DFT results

Within optB88-vdW on rev-vdW-DF2 geometries, an ordered monolayer of the amine C6H7N (R-NH2 → RNH2*, R = phenyl) on bare Pd(111) surface (remark: not checked against measurements; r2SCAN+rVV10's magnetism here may be an artefact; a small difference, which magnifies errors; at one density or more, not every molecule is bonded to the surface) is found to have a reaction energy per additional molecule as coverage goes from 3.81 to 4.36 nm⁻² (negative if favourable) of -0.8 eV. Within r²SCAN+rVV10//rev-vdW-DF2, the reaction Ti(N(CH3)2)4* → Ti(CH3NCH2)(N(CH3)2)3* + H* on Si-terminated C54-TiSi2(111) precovered with 13.2 H per nm² (1.82 nm² cell) (remark: the same calculation in rev-vdW-DF2 missed its lab check on clean surfaces' barriers; the layer has a lower arrangement that the search missed; the surface itself rearranges; counts from the reactant's rearranged layer; the search may have missed a lower arrangement of the layer; may include a further rebuilding of the surface) is found to have a change in transition-state energy from the clean surface, with both energies relative to the gas of 0.13 eV. Tc substituting for Mg in magnesia (MgO) (Fm-3m) (net spin 3 μB at charge +2 and 2 μB at charge +1) was studied in HSE (remark: such values missed their lab check), where its E_rel (q = +2, from the q = +1 geometry) equals 1.18 eV, its Huang–Rhys factor on the q = +2 potential energy surface, starting from the q = +1 structure equals 14, its ħω_eff, charge state q = +2, along the +2/+1 configuration coordinate equals 78 meV, its E_rel (q = +1, from the q = +2 geometry) equals 1.18 eV, its Huang–Rhys factor on the q = +1 potential energy surface, starting from the q = +2 structure equals 15 and its ħω_eff, charge state q = +1, along the +2/+1 configuration coordinate equals 76 meV. Substitutional Al next to substitutional Au in diamond cubic elemental silicon (Fd-3m) (charge 0, spin 1, about C3v symmetry, nucleus: Si with 3 Si at 2.34 to 2.36 Å and 1 Au at 2.42 Å, 2.42 Å from the atom with the most spin, mean of 3 alike) was studied in DD-PBE0 on HSE06 geometries (remark: the ground state is unsure; the isotropic part lacks core polarization), where its ²⁹Si isotropic hyperfine coupling constant equals -29.2 MHz and its anisotropic part b of the silicon-29 hyperfine interaction (where A∥ = a + 2b) equals -13.1 MHz. interstitial N in a stack of amorphous Al2O3 sandwiched between Mo(110) electrodes, with an excess of 6.2 O per nm² (6.8 Å from the electrode's outer plane at interface 1, in the amorphous Al2O3, 8.9×10¹³ per cm²) was studied in HSE (remark: one site in one model; includes a wider rearrangement of the stack; a lone defect's would differ; only one void was searched; not checked against measurements), where its E_f at the electrode's E_F (N2 molecule reference) equals 2.19 eV. Cl on C's site next to vanadium (V, which isn't a vacancy) on Si's site in 4H-SiC (P63mc) (4H polytype, charge 0, spin 1, on the quasi-cubic site of C and the quasi-cubic site of Si, about Cs symmetry, nucleus: C with 3 Si at 1.84 Å and 1 V at 1.98 Å, 1.98 Å from the atom with the most spin, mean of 3 alike) was studied in HSE, where its ¹³C isotropic hyperfine parameter a_iso equals -10.8 MHz, its ¹³C anisotropic hyperfine parameter b (A∥ = a + 2b) equals 1.53 MHz, its local spin population from Voronoi analysis equals -0.001 electrons, its s-orbital spin population in the atom's PAW sphere equals -0.003 electrons and its PAW-sphere p spin population of the atom equals -0.015 electrons. the aqueous-phase reaction between HF and Si(OH)3(OGeF3) forming Si(OH)4 and GeF4 (undissociated molecules at 1 mol/L in pure water, no explicit solvent) was studied in ωB97M-V/C-PCM//B3LYP-D4 (remark: checked against only a few measurements), where its ΔG_rxn at 25 °C equals 2.8 kJ/mol. amorphous SiO2 with OH (rearranged, 1.4 HF adsorbed per nm²) (1.45 nm² cell) was studied in r²SCAN+rVV10 (remark: a rebuilt layer, which a real surface needn't reach; one patch of a glass that a learned potential made), where its conduction band minimum of the slab's upper half relative to vacuum equals -2.30 eV.